Calculated properties

- Mg2Si (Pnma): HSEsol D(E) averaged from about 0.4 eV below to about 0.4 eV above EF 0.134 states/eV per atom
- MoTiHf4 (No. 38): PET-OMat-S (machine-learned potential) shear modulus (VRH average) 42.30 GPa, VRH-averaged elastic modulus E 112.1 GPa, isotropic Poisson ratio (VRH) 0.325, polycrystalline P-wave velocity 3.744 km s⁻¹, polycrystalline transverse sound velocity 1.905 km s⁻¹, Debye temperature ΘD from the average sound velocity 232.7 K